Crystal  Symmetry  experimental value  Theory  Result
SnTiIr2  Fm-3m  -  r2SCAN  D_calc 14.20 g cm⁻³; cohesive energy 6.00 eV/atom; total density of states (TDOS) at E_F 0.409 per eV per atom
PaAsO  P4/nmm  -  r2SCAN  D_calc 10.33 g cm⁻³; formation energy ΔE_cp relative to the most competing phases 10 meV atom⁻¹; cohesive energy 6.42 eV/atom; total density of states (TDOS) at E_F 0.22 per eV per atom
ZnLi2S2  P3m1  -  r2SCAN  D_calc 2.88 g cm⁻³; formation energy ΔE_cp relative to the most competing phases 42 meV atom⁻¹; cohesive energy 3.36 eV/atom
Ag3YCl6  R-3  -  r2SCAN+rVV10  D_calc 4.31 g cm⁻³; formation energy ΔE_cp relative to the most competing phases 22 meV atom⁻¹; cohesive energy 3.63 eV/atom
Gd2GeCl2  P-3m1  -  r2SCAN+rVV10  D_calc 5.67 g cm⁻³; formation energy ΔE_cp relative to the most competing phases -22 meV atom⁻¹; cohesive energy 4.96 eV/atom
cadmium orthogermanate  Ama2  Cd2GeO4 (olivine, Pnma): density 6.4 g/cm³ (direct density measurement)  r2SCAN+rVV10  D_calc 6.58 g cm⁻³; cohesive energy 4.17 eV/atom
Al2MgSe4  R-3m  -  r2SCAN+rVV10  D_calc 3.91 g cm⁻³; formation energy ΔE_cp relative to the most competing phases 21 meV atom⁻¹; cohesive energy 4.00 eV/atom
Mg2SrSb2  P-3m1  density 4.2 g/cm³ (Al2CaSi2 type, X-ray density)  r2SCAN  D_calc 4.15 g cm⁻³; formation energy ΔE_cp relative to the most competing phases -119 meV atom⁻¹; cohesive energy 3.00 eV/atom